monoclinic CdAu₄Ge₂S₇ (No. 9)
functional: r2SCAN
average volume per atom: 23 Å3/atom

tetragonal TaRu₄Zn₃ (No. 123), spin polarization neglected
functional: r2SCAN
average volume per atom: 14 Å3/atom

monoclinic AlCrO₃ (No. 11)
functional: r2SCAN
average volume per atom: 11 Å3/atom

Sn4(CO3)I6·H2O (P21/m)
functional: r2SCAN+rVV10
average volume per atom: 25 Å3/atom

rhombohedral Sc₁₆W₁₅N₄₈S (No. 146)
functional: r2SCANh
average volume per atom: 12 Å3/atom

CoAl2F9 (P-3m1)
functional: r2SCAN
average volume per atom: 12 Å3/atom

rhombohedral Sc₂₄In₇AlS₄₈ (No. 146)
functional: r2SCAN
average volume per atom: 21 Å3/atom

TaReAs (Pnma)
functional: r2SCAN
average volume per atom: 16 Å3/atom